DFT results

[r2SCAN+U] F6 Fr1 Ni1 Zn1 (space group Imma): mean spins with what they induce (Ni) = 1 μB
[r2SCAN] Al3 Fe2 Si1 (space group Fd3̄m) (remark: With all its spins parallel, the crystal lies 39 meV per spin above this order in r2SCAN, which is far less than in the model. So its spins don't follow the model, and none of these values can be relied on): mean spins with what they induce (Fe) = 0.98 μB
[r2SCAN] F8 Gd2 Ra1 (space group C2/m): mean spins with what they induce (Gd) = 7 μB
[r2SCAN] Ir1 Mg2 Na3 O6 (space group C2/m): mean spins with what they induce (Ir) = 2 μB
[r2SCAN] CoV2S4 (space group C2/m): mean spins with what they induce (Co) = 2.5 μB, mean spins with what they induce (V) = 1.75 μB
[r2SCAN+U+rVV10] KPbMnCl5 (space group C2/c): mean spins with what they induce (Mn) = 5 μB
[r2SCAN] Bi1 Fe1 O5 Sr2 (space group Cmc2₁): mean spins with what they induce (Fe) = 4.81 μB
[r2SCAN+U] H6 Ni1 O6 Ra2 (space group P2₁/c): mean spins with what they induce (Ni) = 2 μB